First-principles data

formula & symmetry & system & method & result \\
\hline
V$_{2}$MoCrN$_{4}$ & P$\bar{6}$m2 & keeping the Ta$_{2}$MoCrN$_{4}$ lattice & LDA & calculated electronic band gap 0.00 eV \\
P$_{2}$Te$_{2}$S & R$\bar{3}$m & - & r²SCAN+D3(BJ) & volume per atom 23.1 Å³ per atom \\
ordered Ta$_{0.25}$Nb$_{0.75}$B & Pm$\bar{3}$m & +0.8% [110] uniaxial strain & r2SCAN & volume per atom 12.2 Å³ per atom \\
SnPSe$_{2}$ & P2$_{1}$/m & - & PBEsol & E$_{form}$ -0.14 eV atom⁻¹ \\